Compound, Space group, System, Theory, Remark, Surface energy [J/m2]
BeGa2O4, "R-3, no. 148", (11-20) slab, r²SCAN, -, 1.39
BPSi2, "I-42d, no. 122", (211) slab, r²SCAN, may be polar, 1.80
SeSiTe, "I212121, no. 24", (112) slab, r2SCAN+rVV10, -, 0.57
HfS4Sn2, "Pbam, no. 55", (100) slab, r2SCAN+rVV10, -, 0.20
CuNb3S6Sn, "P63, no. 173", (0001) slab, r²SCAN, -, 0.24
CuGaHg2Te4, "P-42m, no. 111", (101) slab, r2SCAN+rVV10, -, 0.39
Be2GeSiN4, Pc, (110) surface, r²SCAN, may be polar, 2.31
LaY3Rh3PtSbTe3, P63mc, (0001) surface, r2SCAN+rVV10, -, 1.29
Pb3SnGe4Te8, R3m, (11-20) surface, r2SCAN+rVV10, -, 0.43
Li6BiTe2, P-3m1, (11-20) surface, r2SCAN+D4, -, 0.32
Cl10Sn7Te2, "P1, no. 1", (010) slab, r2SCAN+rVV10, -, 0.25
P2Pd2Rb, "Cmcm, no. 63", (001) slab, r²SCAN, -, 0.35
As4CuGaSi2, "I-4, no. 82", (001) slab, r²SCAN, may be polar, 0.94
BaBiKO7U, "P21/m, no. 11", (11-1) slab, r²SCAN, may be polar, 0.72
AuGaMg, "P-62m, no. 189", (20-21) slab, r2SCAN+rVV10, -, 1.16
CaS4Sb2, "Pnma, no. 62", (103) slab, r2SCAN+rVV10, -, 0.41
AsMnNi, "P-62m, no. 189", (20-21) slab, r²SCAN, -, 1.10
CdCsTe2, "P21/c, no. 14", (111) slab, r2SCAN+rVV10, perhaps lowered by a distortion, 0.18
Be2Fe2RuSi3, "P4/mmm, no. 123", "(110) slab, no spin", r²SCAN, -, 1.89
RbBaSb, Pnma, (210) surface, r²SCAN, -, 0.32
lead metatantalate, "Pnma, no. 62", (101) slab, r²SCAN, -, 0.71
Ga6LiSi, "R-3m, no. 166", (12-32) slab, r2SCAN+rVV10, may be polar, 1.05
CaTe2, "Pa-3, no. 205", (210) slab, r2SCAN+rVV10, -, 0.56
Be5Ni4Si2, "P-3m1, no. 164", "(10-10) slab, no spin", GGA-PBEsol, -, 2.22
BP3Sr3, "P63/m, no. 176", (21-30) slab, r²SCAN, may be polar, 0.53
BeSiS3, I-42d, (103) surface, r2SCAN+rVV10, may be polar, 0.91
calcium chloride, "Fm-3m, no. 225", (211) slab, r²SCAN, -, 0.29
Fe3Si, Pm-3n, (211) surface, r²SCAN, -, 2.08
Cs2INdO6, "Fm-3m, no. 225", (100) slab, r2SCAN+rVV10, may be polar, 1.06
lead fluoride, "Fm-3m, no. 225", (110) slab, r2SCAN+rVV10, -, 0.42
KS2Sb, "C2/c, no. 15", (101) slab, r2SCAN+rVV10, perhaps lowered by a distortion, 0.29
Be3V2O8, P-4, (201) surface, r²SCAN, may be polar, 0.77